2H-MoSe₂:Sb (P63/mmc, [Sb] = 3.2×10²⁰ cm⁻³, 1% of Se sites), bulk layered structure, periodically repeated neutral impurities, r2SCAN+rVV10 lattice of the pure host, spin-orbit coupling not included; r2SCAN on r2SCAN+rVV10 geometries (remark: not checked against measurements); number of free holes per dopant: 1
Na-doped ZnTe (F-43m, 5.6×10²⁰ cm⁻³, 3.12% of Zn sites substituted), neutral dopants in a periodic supercell, lattice constants fixed at the undoped r2SCAN+rVV10 values, without SOC; LAK on r2SCAN geometries (remark: not checked against measurements); number of free holes per dopant: 1
2H-MoTe2 (P63/mmc) with Ta on 4.17% of the Mo sites (5.4×10²⁰ cm⁻³), bulk layered crystal, periodic array of neutral dopants, at the undoped r2SCAN+rVV10 lattice, no spin-orbit coupling; HSE06 on r2SCAN+rVV10 geometries (remark: not checked against measurements); number of free holes per dopant: 1; theoretical band gap of the undoped host: 1.180 eV
GaP (F-43m) with Mg on 3.12% of the Ga sites (7.7×10²⁰ cm⁻³), periodic array of neutral dopants, at the undoped r2SCAN lattice, no spin-orbit coupling; r²SCAN (remark: not checked against measurements); number of free holes per dopant: 1
2H-MoS2 (P63/mmc) with N on 1.56% of the S sites (5.8×10²⁰ cm⁻³), bulk layered crystal, periodic array of neutral dopants, at the undoped r2SCAN+rVV10 lattice, no spin-orbit coupling; r2SCAN on r2SCAN+rVV10 geometries (remark: not checked against measurements); number of free holes per dopant: 1
heavily Mg-doped InAlP₂ (P-4m2) with 6.25% substitution on the In sublattice (6.8×10²⁰ cm⁻³), atomically ordered alloy, neutral dopants on a regular lattice, r2SCAN cell of the dopant-free crystal, SOC off; HSE06 on r2SCAN geometries (remark: not checked against measurements); number of free holes per dopant: 1; theoretical band gap of the undoped host: 2.267 eV
Si (Fd-3m) with In on 0.781% of the Si sites (3.9×10²⁰ cm⁻³), periodic array of neutral dopants, at the undoped r2SCAN lattice, no spin-orbit coupling; LAK on r2SCAN geometries (remark: not checked against measurements); number of free holes per dopant: 1
AlAs:Zn (F-43m, [Zn] = 1.4×10²¹ cm⁻³, 6.25% of the Al sublattice), periodically doped with neutral impurities, r2SCAN cell parameters from before doping, excluding SOC; HSE06 on r2SCAN geometries (remark: not checked against measurements); number of free holes per dopant: 1; theoretical band gap of the undoped host: 2.085 eV
SiGe:Zn (F-43m, [Zn] = 1.5×10²¹ cm⁻³, 6.25% of the Ge sublattice), atomically ordered alloy, neutral dopants on a regular lattice, r2SCAN cell of the dopant-free crystal, SOC off; r²SCAN (remark: not checked against measurements); number of free holes per dopant: 2
P-doped CdTe (F-43m, 4.5×10²⁰ cm⁻³, 3.12% of Te sites substituted), neutral dopants in a periodic supercell, lattice constants fixed at the undoped r2SCAN+rVV10 values, without SOC; r²SCAN (remark: not checked against measurements); number of free holes per dopant: 1